First-principles data

At the ωB97M-V//ωB97X-D3(BJ) level, gaseous N2F4 (name: tetrafluorohydrazine) shows a weight of F-centered 2p orbitals in the fragmented anion's excess-electron orbital of 76 %, a weight of N-centered 2p orbitals in the fragmented anion's excess-electron orbital of 19 % and a r.m.s. radius of the captured electron's orbital in the anion after dissociation of 1.4 Å. According to LAK on r²SCAN geometries, the 24 In atoms in a-InGaZnO4 (cooling rate 270 K/ps) (defect-free, melt-quenched sample 2) (remark: such values missed their lab check, which had only other elements; a learned potential made the glass) has an overall mean magnitude of the ¹¹⁵In NMR quadrupolar coupling C_Q of 220 MHz, an average absolute nuclear quadrupole coupling constant (C_Q) of ¹¹⁵In for the 11 sites with 5-fold oxygen coordination of 225 MHz and an average absolute nuclear quadrupole coupling constant (C_Q) of ¹¹⁵In for the 12 sites with 6-fold oxygen coordination of 212 MHz. At the transition-state theory on RPBE//r²SCAN+rVV10 level, the reaction SiHCl3(g) + H* → SiHCl2* + HCl(g) (exchange with a surface group; the two bonds swap partners) at a surface Ge atom on H-covered Ge(111) (1.25 nm² cell) (remark: not checked against measurements) shows a decadic logarithm of the rate per available site in 1/s, from the gas phase over the barrier, at 1 Torr and 300 °C of -20.1, a decadic logarithm of the rate per available site in 1/s, from the gas phase over the barrier, at 1 Torr and 400 °C of -16.8 and a decadic logarithm of the rate per available site in 1/s, from the gas phase over the barrier, at 1 Torr and 500 °C of -14.3. According to transition-state theory on r²SCAN+rVV10, HfCl4 adsorbed on a full inhibitor layer of aniline (bound by aniline → aniline*; 1.8 per nm²), less one molecule per cell, on clean platinum (111) surface (10 Pa gas pressure, 1.67 nm² cell) (remark: not checked against measurements; with estimated vibrations) has a log10 θeq of the intact molecule at 250 °C, neglecting reactions of 0.0. According to PBEsol ΔSCF on r²SCAN+rVV10 geometries, a Cl atom (in Cl4W; bonded to W; Cl-W 2.25 Å; one of 2 alike) of the adsorbed product of the step O-H* + WCl5 → O-WCl4* + HCl on α-cristobalite SiO2(101) slab with single (Q3) silanols at a coverage of 4.9 nm⁻² (0.61 nm⁻² coverage) (remark: its lab check passed, but had no case like this; the product may have lower forms; less sure, as electrons probably drifted into a level that the hole pulls down) has a Cl 2p3/2 BE (vs. E_vac of the adsorbate-free surface, one-point calibration to experiment) of 205.59 eV. At the rev-vdW-DF2//r²SCAN+rVV10 level, the reaction N-H* + Hf(NO3)4 → N-Hf(NO3)3* + HNO3 on β-Si3N4(0001) with 6.0 OH and 6.0 NH per nm² (1.50 nm² cell) (remark: r2SCAN+rVV10 missed its lab check on barriers; includes a surface proton's move; other bonds change too; the slab has a lower form) shows a transition-state energy relative to the adsorbed state of 2.08 eV. According to LAK + Boltzmann transport with a constant mean free path, Lu6MoSb2 (No. 189) (r2SCAN-relaxed structure) (remark: the same calculation in r2SCAN missed its lab check; without dispersion, so weakly bound layers or chains may lie too far apart; so anisotropic that a polycrystal's value can lie far from the mean) has a Hall carrier density at 295 K from the absolute value of the average Hall coefficient of 0.189 ×10²² cm⁻³ and a μ_Hall/ℓ (T = 295 K, MFP ℓ in nm) of 3.06 cm²/Vs. At the DFT (PBEsol) level, the O adatom on the (111) surface of Cu (No. 225) (O adsorbed at the close-packed B step (triangular microfacet) of unreconstructed stepped (332) with 11.7 Å wide terraces, coordinated to 1 edge, 1 terrace and 2 step-base Cu, one adsorbate every 7.6 Å along the step) (remark: not checked against measurements; on a coarse k-mesh; may be a saddle) shows an energy relative to the most stable step site of 0.43 eV. At the r²SCAN-D4//ωB97X-D3(BJ) level, the product complex of the gas-phase abstraction TiI4 + H → TiI3 + HI (doublet) (remark: not checked against measurements) shows a relative enthalpy at 298 K (vs. separated reactants) of -70.7 kJ/mol. At the rev-vdW-DF2 level, adsorbed AlCl2 on Al-terminated Al3Ta(110) shows a q_ads (Bader) of -0.42 e, a work-function difference between the surface with and without the adsorbate, one adsorbate per 1.4 nm² of 0.29 eV and a highest harmonic vibrational frequency of the adsorbate of 461 1/cm. At the r²SCAN+rVV10 level, the band of the bend of SiH bonded to three Si (mixed with the symmetric Si-C stretch of CH3 bonded to Si; 9 modes per cell) at the reacting site after the step Si-H* + SiMe3(NMe2) → Si-SiMe3* + HNMe2 on (111) face of silicon with one hydrogen atom chemisorbed on each outermost atom (in-plane cell area of 1.2 nm²) (remark: the product may have lower forms) shows a harmonic vibrational frequency (intensity-weighted average) of 636 1/cm and a ν̃_harm with H replaced by ²H of 478 1/cm. According to DFT (PBEsol), CoSi2 (No. 225) (fluorite structure, [111] tension superimposed on a constant hydrostatic tension of 2 GPa, other stress components relaxed, stress and strain relative to the hydrostatic state) has a true stress at 1% tensile strain of 2.33 GPa, a true stress at 2.5% tensile strain of 5.49 GPa, a true stress at 5% tensile strain of 9.79 GPa, a true stress at 7.5% tensile strain of 11.9 GPa, a true stress at 8.8% tensile strain of 12.2 GPa and a true stress at 10% tensile strain of 12.7 GPa. At the transition-state theory on optB88-vdW//r²SCAN+rVV10 (no better than guessing on published processes) level, the initial uptake of MoCl5 after the inhibitor trimethoxy(phenyl)silane (100 Pa; a layer with a one-molecule gap in each cell wherever it stays) on bare Mo(110) versus amorphous Si3N4 with 4.3 NH2 and 4.3 NH per nm² (precursor at 10 Pa) (remark: r2SCAN+rVV10 missed its lab check on sticking probabilities; first steps on ideal surfaces, not a film's selectivity; one patch of a glass that a learned potential made; the slab has a lower form; this approach missed its lab check on selectivity; uptake on Mo(110) may be too high; uptake on Si3N4 may be too high) shows a log10 of the ratio of the uptake rate on Mo(110) to that on Si3N4 at 250 °C of 0.0, a log10 of the ratio of the uptake rate on Mo(110) to that on Si3N4 at 400 °C of 0.0 and a log10 of the ratio of the uptake rate on Mo(110) to that on Si3N4 at 550 °C of 0.4. According to transition-state theory on HSE06-D3(BJ)//r²SCAN+rVV10, (cyclopentadienyl)tris(dimethylamido)hafnium adsorbed on a full inhibitor layer of 2,2,6,6-tetramethyl-3,5-heptanedione (enol) (bound by Hthd + OH* → C11H19O2* + H2O; 1.7 per nm²), less one molecule per cell, on a-HfO2 (6.7 OH/nm²) (A = 1.19 nm² per cell) (remark: not checked against measurements; one patch of a glass that a learned potential made; with estimated vibrations) has an Arrhenius activation energy for molecular desorption (250 °C) of 1.23 eV, a base-10 logarithm of the rate constant for desorption of the intact molecule in s⁻¹ at 150 °C of 4.4, a base-10 logarithm of the rate constant for desorption of the intact molecule in s⁻¹ at 250 °C of 7.3 and a base-10 logarithm of the rate constant for desorption of the intact molecule in s⁻¹ at 350 °C of 9.2. According to PBEsol on HSE06 geometries, a Ni substitutional on In in c-In2O3 (charge 0, spin 1/2, on the In site with 6 O at a mean 2.18 Å, about Ci symmetry, nucleus: Ni with 6 O at 1.96 to 2.18 Å, part of the defect and with the most spin) has a net spin within the atom's Voronoi cell of 0.734 electrons. At the harmonic transition-state theory on rev-vdW-DF2 level, the reaction CHCHCHCH* + O* → CHCHCHC* + OH* on the Ru(0001) surface (remark: this method missed its lab check on barriers) shows a log10 of the forward reaction rate per site in s⁻¹ at unit coverages and 200 °C of -1.3, a log10 of the forward reaction rate per site in s⁻¹ at unit coverages and 300 °C of 1.3, a log10 of the forward reaction rate per site in s⁻¹ at unit coverages and 400 °C of 3.1 and a log10 kb (s⁻¹ per site, unit coverages) at 300 °C of 4.1. According to rev-vdW-DF2 with HSE06 band edges, a C interstitial in α-TeO2 (No. 92) (each chemical potential set to the energy per atom of the pure element) (remark: a lower state may be missing; not checked against measurements) has a defect formation energy with EF halfway between the VBM and CBM of 1.65 eV and a ground-state defect charge for EF − EV = Eg/2 of 2 e. According to r2SCAN meta-GGA, In-doped zinc-blende AlN (50% of cations replaced) (unstressed, disorder represented by a single Al24In24N48 quasirandom cell) (remark: not checked against measurements) has an a-axis length of 4.676 Å. At the RPBE level, diffusion of the Ni vacancy along the (111) twin boundary in MnP-type NiSi (remark: not checked against measurements) shows a migration barrier along [1-10] of 1.58 eV, a migration energy barrier for the in-plane direction perpendicular to [1-10] of 1.58 eV, an excess migration barrier over bulk for the easiest direction of -0.24 eV and a migration barrier in the easiest direction minus the bulk's, plus the segregation energy of -0.54 eV. At the r2SCAN meta-GGA level, an O atom (bonded to 3 In at 2.07 to 2.17 Å) in amorphous In-Ga-Zn oxide (In:Ga:Zn = 2:1:1) (defect-free, quenched sample 1) (remark: such values missed their lab check; a learned potential made the glass) shows a ¹⁷O quadrupolar coupling constant C_Q of 4.32 MHz and an EFG tensor asymmetry of 0.52. At the LAK on r²SCAN geometries level, heavily indium-doped germanium (Fd-3m, 3.12% of sites substituted, 1.4×10²¹ cm⁻³) (non-SOC calculation, ordered array of neutral impurities, host at its undoped r2SCAN lattice constants, conduction band edge defined at L) (remark: the same calculation in HSE06 missed its lab check) shows an energy upshift ΔE of the fundamental absorption edge of 0.720 eV, a hole optical effective mass of 0.329 mₑ and a bare free-carrier plasmon energy of 2.39 eV. According to r²SCAN+rVV10//rev-vdW-DF2, Rh(CH2CHCH2)(CO)2 on MnP-type RhSi(011), Si-terminated, in the b < a < c axis setting (remark: the same calculation in rev-vdW-DF2 missed its lab check on binding energies) has a harmonic ΔG_ads at 200 °C, 10 Pa of -1.61 eV, a harmonic ΔG_ads at 300 °C, 10 Pa of -1.30 eV and a harmonic ΔG_ads at 400 °C, 10 Pa of -0.99 eV. At the r²SCAN+rVV10 level, the reaction [C4H10O3P]H* + MoCl5 → [C4H10O3P]MoCl4* + HCl at a full inhibitor layer of butylphosphonic acid (bound by BuPO3H2 + OH* → PC4H10O3* + H2O; 4.5 per nm²), less one molecule per cell, on hydroxylated monoclinic ZrO2(-111) facet bearing 4.5 bridging OH groups per square nanometer (A = 1.33 nm² per cell) (remark: not checked against measurements; a chelated product may be lower; the reference layer relaxed to a lower form; the separated products may be too high) shows a ΔE, separated reactants → separated products of 0.04 eV. According to rev-vdW-DF2, cyclo-C(CH2)CHCHCHCH_ads at the Rh(211) surface has a zero-point energy change on adsorption (ΔZPE) of 0 eV, a q_ads (Bader) of -0.21 e, a work-function difference between the surface with and without the adsorbate, one adsorbate per 1.07 nm² of -0.71 eV and a highest harmonic vibrational frequency of the adsorbate of 3118 1/cm. At the PBEsol on HSE06 geometries level, a Cu substitutional on Hf in ordered Hf0.5Zr0.5O2 (No. 7) (polar orthorhombic phase, Hf and Zr in alternate (001) planes, charge -2, spin 1/2, about C1 symmetry, nucleus: O with 1 Cu at 1.99 Å, 1 Hf at 2.08 Å and 1 Zr at 2.09 Å, 1.99 Å from the atom with the most spin, mean of 2 alike) (remark: the sign means little, as η is near 1) shows a ¹⁷O NQCC of -3.06 MHz. According to optB88-vdW//r²SCAN+rVV10, the reaction MoCl5 → MoCl4* + Cl* at a full inhibitor layer of CF3COOH (bound by CF3COOH → C2OF3* + O* + ½ H2; 3.4 per nm²) on clean tungsten (110) surface (A = 1.48 nm² per cell) (remark: not checked against measurements; from a constrained structure, not a true saddle) has an ETS − E(separated reactants) of -0.64 eV and a shift of the transition-state energy by the inhibitor, inhibited less uninhibited surface, each at its best site of 5.35 eV. According to B3LYP-D4/C-PCM, the first transition state in the aqueous cleavage of the Si-Si bond of SiH2(OH)-SiF3 (a cluster model of silicon) by OH⁻ (3 further explicit waters, etchant at 1 mol/L, associative path; at this point: Si-O forms and 2 H transfers) has a silicon–silicon separation along the bond to the leaving group of 2.403 Å, an imaginary frequency (absolute value) of 114 1/cm, a forming Si–O bond distance of 2.176 Å and an angle between the forming bond and the leaving-group bond of 178 °. According to transition-state theory on PBE0-D3(BJ), the gas-phase reaction Sn(tBu)(NMe2)3 + H2O → Sn(NMe2)3(OH) + isobutane (remark: not checked against measurements; the barrier from the reactants' complex may be much higher) has a lg(k′/s⁻¹) at 200 °C and 100 Pa coreactant partial pressure, pseudo-first-order of -14.3, a lg(k′/s⁻¹) at 300 °C and 100 Pa coreactant partial pressure, pseudo-first-order of -11.4 and a lg(k′/s⁻¹) at 400 °C and 100 Pa coreactant partial pressure, pseudo-first-order of -9.3. At the r²SCAN+rVV10 level, SiPh(OMe)3 adsorbed on bare Mo(110) (undissociated, 0.65 molecules/nm²) shows a d_min(C_ads-Mo_surf) of 2.17 Å, a d_min(O_ads-Mo_surf) of 2.27 Å, a maximum change in C–C bond length upon adsorption of 0.069 Å, a largest Δr(Si–C) upon adsorption of -0.049 Å and a largest Δr(Si–O) upon adsorption of 0.043 Å. At the r²SCAN+rVV10 with HSE06 band edges level, a Cl substitutional on S in wurtzite CdS (No. 186) (each chemical potential set to the energy per atom of the pure element) (remark: not checked against measurements) shows a defect formation energy with EF halfway between the VBM and CBM of -0.82 eV and a ground-state defect charge for EF − EV = Eg/2 of 1 e. According to CCSD(T)//ωB97X-D3(BJ), the gas-phase reaction e + InF2Br → InF2 + Br⁺ + 2e (remark: not checked against measurements) has a reaction threshold energy from thermochemistry at 0 K of 14.82 eV. At the PBEsol + transition-state theory with r²SCAN vibrations level, Zr3Al (No. 221) (Al-rich by 0.2 at.%) (remark: the same calculation in r2SCAN missed its lab check on diffusion in compounds; leaves out a mechanism that could be faster; a lower path may exist) shows a -d ln D/d(1/kBT) at 300 °C, D being the net-transport (not tracer) diffusivity of Al of 2.85 eV, a base-10 logarithm of the net-transport diffusion coefficient of aluminum, as distinct from its tracer value, in cm²/s at 100 °C of -42.1, a base-10 logarithm of the net-transport diffusion coefficient of aluminum, as distinct from its tracer value, in cm²/s at 300 °C of -28.7 and a base-10 logarithm of the net-transport diffusion coefficient of aluminum, as distinct from its tracer value, in cm²/s at 400 °C of -25.0.